1. AgN2Re [#194]: r2SCAN meta-GGA ρ 11.39 g cm⁻³, formation energy with respect to competing phases -11 meV atom⁻¹, cohesive energy (E_coh) 5.00 eV per atom
2. MnFe3O5 [Cmcm]: r2SCAN+U ρ 5.46 g cm⁻³, formation energy with respect to competing phases 52 meV atom⁻¹
3. Ca3Sb [#194]: DFT (PBE) ρ 3.19 g cm⁻³, formation energy with respect to competing phases 164 meV atom⁻¹, cohesive energy (E_coh) 2.61 eV per atom, total DOS at the Fermi energy 0.90 per eV per atom
4. NaCl-type tin telluride: r2SCAN meta-GGA ρ 6.33 g cm⁻³, formation energy with respect to competing phases -47 meV atom⁻¹, cohesive energy (E_coh) 3.03 eV per atom [observed: density = 6.43 g/cm³ (NaCl type), cohesive energy = 568 kJ/mol (heats of formation)]
5. Ni4MnO8 [P1]: r2SCAN+U ρ 5.21 g cm⁻³, formation energy with respect to competing phases 110 meV atom⁻¹
6. AsNiRh [#129]: DFT (PBE) ρ 9.75 g cm⁻³, formation energy with respect to competing phases -39 meV atom⁻¹, cohesive energy (E_coh) 4.88 eV per atom, total DOS at the Fermi energy 0.16 per eV per atom [observed: density = 10.09 g/cm³ (zaccariniite)]
7. AgCaO2 [#12]: r2SCAN meta-GGA ρ 5.45 g cm⁻³, formation energy with respect to competing phases 73 meV atom⁻¹, cohesive energy (E_coh) 4.32 eV per atom
8. Co2F6K [#216]: r2SCAN+U ρ 3.67 g cm⁻³, formation energy with respect to competing phases 35 meV atom⁻¹
9. trirutile iron tellurate: r2SCAN+rVV10 ρ 5.80 g cm⁻³, formation energy with respect to competing phases -72 meV atom⁻¹, cohesive energy (E_coh) 4.76 eV per atom
10. FeKSe2 [#15]: r2SCAN meta-GGA ρ 3.74 g cm⁻³, formation energy with respect to competing phases -56 meV atom⁻¹, cohesive energy (E_coh) 3.57 eV per atom
11. Br2Co5S4 [#115]: r2SCAN+rVV10 ρ 4.39 g cm⁻³, formation energy with respect to competing phases 16 meV atom⁻¹, cohesive energy (E_coh) 4.17 eV per atom
12. Tl5Se2I [I4/mcm]: r2SCAN+rVV10 ρ 8.54 g cm⁻³, formation energy with respect to competing phases -10 meV atom⁻¹, cohesive energy (E_coh) 2.84 eV per atom
13. rubidium niobate [#87]: r2SCAN meta-GGA ρ 2.56 g cm⁻³, formation energy with respect to competing phases 162 meV atom⁻¹, cohesive energy (E_coh) 5.71 eV per atom
14. CaFeO2 [#141]: r2SCAN+U ρ 4.42 g cm⁻³, formation energy with respect to competing phases 25 meV atom⁻¹
15. BaMnH3 [Pm-3m]: r2SCAN meta-GGA ρ 4.92 g cm⁻³, formation energy with respect to competing phases 166 meV atom⁻¹, cohesive energy (E_coh) 2.73 eV per atom, total DOS at the Fermi energy 0.63 per eV per atom
16. beta-lead tellurite: DFT (PBE) ρ 6.76 g cm⁻³, formation energy with respect to competing phases 9 meV atom⁻¹, cohesive energy (E_coh) 4.04 eV per atom [observed: PbTeO3 (monoclinic): density = 7.282 g/cm³ (X-ray density)]
17. BeF6RbSb [#4]: r2SCAN meta-GGA ρ 3.59 g cm⁻³, formation energy with respect to competing phases 33 meV atom⁻¹, cohesive energy (E_coh) 4.34 eV per atom
18. AuS2Sc [#166]: DFT (PBE) ρ 5.48 g cm⁻³, formation energy with respect to competing phases 24 meV atom⁻¹, cohesive energy (E_coh) 4.54 eV per atom
19. Co2NaO4 [#25]: r2SCAN+U ρ 4.55 g cm⁻³, formation energy with respect to competing phases 25 meV atom⁻¹
20. Os2Ti6Zn [#139]: r2SCAN+rVV10 ρ 8.75 g cm⁻³, formation energy with respect to competing phases 40 meV atom⁻¹, cohesive energy (E_coh) 5.78 eV per atom, total DOS at the Fermi energy 0.81 per eV per atom
21. ClFeH2O2 [#113]: r2SCAN meta-GGA ρ 2.63 g cm⁻³, cohesive energy (E_coh) 3.91 eV per atom
22. KBa2ScS4 [Cmmm]: r2SCAN+rVV10 ρ 3.59 g cm⁻³, formation energy with respect to competing phases 99 meV atom⁻¹, cohesive energy (E_coh) 4.89 eV per atom
23. Cu3BrCl2 [Imm2]: r2SCAN+rVV10 ρ 4.75 g cm⁻³, formation energy with respect to competing phases 56 meV atom⁻¹, cohesive energy (E_coh) 3.24 eV per atom
24. Br6CaRa2 [#87]: r2SCAN+rVV10 ρ 5.29 g cm⁻³, formation energy with respect to competing phases 75 meV atom⁻¹, cohesive energy (E_coh) 3.97 eV per atom
25. strontium digermanide [#62]: r2SCAN meta-GGA ρ 4.76 g cm⁻³, formation energy with respect to competing phases 16 meV atom⁻¹, cohesive energy (E_coh) 3.74 eV per atom
26. Ba2CeMoO6 [Fm-3m]: r2SCAN meta-GGA ρ 6.54 g cm⁻³, formation energy with respect to competing phases 15 meV atom⁻¹, cohesive energy (E_coh) 6.09 eV per atom
27. lithium aluminum telluride [#115]: r2SCAN+rVV10 ρ 4.10 g cm⁻³, cohesive energy (E_coh) 3.40 eV per atom
28. Ni3O12Pt5 [#71]: r2SCAN+U ρ 10.25 g cm⁻³, formation energy with respect to competing phases 17 meV atom⁻¹
29. Au2CsN [#227]: r2SCAN+rVV10 ρ 8.77 g cm⁻³, formation energy with respect to competing phases 210 meV atom⁻¹, cohesive energy (E_coh) 3.33 eV per atom
30. Be3Re2Si [#194]: r2SCAN meta-GGA ρ 11.36 g cm⁻³, cohesive energy (E_coh) 5.44 eV per atom, total DOS at the Fermi energy 0.455 per eV per atom
31. LuZn4 [#139]: r2SCAN meta-GGA ρ 8.50 g cm⁻³, cohesive energy (E_coh) 2.33 eV per atom, total DOS at the Fermi energy 0.44 per eV per atom
32. NaAg3O2 [Ibam]: r2SCAN+rVV10 ρ 6.75 g cm⁻³, formation energy with respect to competing phases -20 meV atom⁻¹, cohesive energy (E_coh) 3.29 eV per atom